crystal & space group & functional & theoretical lowest direct bandgap including spin-orbit interaction [eV] \\
\hline
NaB6C6N12H30I & R-3 & r2SCAN+rVV10 & 4.30 \\
calcium bismuth copper sulfide (CaBiCuS3) & P21/m & r²SCAN & 0.61 \\